When Cl substituting for Ti at the (113) twin boundary in C54 TiSi2 (substituting for Ti 0.2 Å from the boundary plane, one solute atom per 0.72 nm², with a the shortest axis and c the longest) is calculated with DFT-r2SCAN (remark: not checked against measurements; the solute relaxes over 1 Å off that site), the segregation energy from a substitutional site in bulk TiSi2 (negative if bound) is -1.96 eV.